We ran GGA-PBE on ordered Ta0.25Nb0.75C [Cmmm] ((001) biaxial strain, ε = +2%) and found that its calculated VBM–CBM gap is 0.00 eV.